r2SCAN meta-GGA run on Pt2GeSi in Pmn2_1, orthorhombic finished: centre of the filled Pt d states = -4.73 eV
r2SCAN meta-GGA run on UPt3 in Pm-3m, cubic finished: centre of the filled Pt d states = -3.76 eV